Calculated properties

HfTi2Al4 in I4/mmm, No. 139 was studied in PET-OMAD-S (machine-learned potential), where its stiffness matrix element C44 equals 65.70 GPa, its Voigt-Reuss-Hill Poisson ratio ν_VRH equals 0.242, its aggregate compressional wave velocity VP equals 5.905 km/s, its polycrystalline transverse sound velocity equals 3.446 km/s and its Debye characteristic temperature from elastic data equals 445.1 K.